First-principles data

AcHgTl (space group P63mc) | DFT-PBEsol | net moment 0.0 μB/atom
MgPtAu2O4 (space group P2/m) | DFT-HSE06 | net moment 0.0 μB/atom
Zn2NBr (space group Pna21) | DFT-r2SCAN | net moment 0.0 μB/atom
CsHg2I5 (space group P21/m) | r²SCAN+rVV10 | net moment 0.0 μB/atom
TiW7 (space group R-3m) | optB86b-vdW | net moment 0.0 μB/atom
La3Al2O7 (space group I4/mmm) | DFT-r2SCAN | net moment 0.0 μB/atom
Sr2Cu(PO4)2 (space group C2/m) | r²SCAN+U | net moment 0.0 μB/atom
Sc3AlSi2 (space group Cmcm) | DFT-r2SCAN | net moment 0.0 μB/atom
InAsSe (space group P-1) | r²SCAN+rVV10 | net moment 0.0 μB/atom
HgCdTeS (space group R3m) | r²SCAN+rVV10 | net moment 0.0 μB/atom
Ti3W13 (space group Amm2) | DFT-r2SCAN | net moment 0.0 μB/atom
Cs3ReO4 (space group I-42m) | rev-vdW-DF2 | net moment 0.0 μB/atom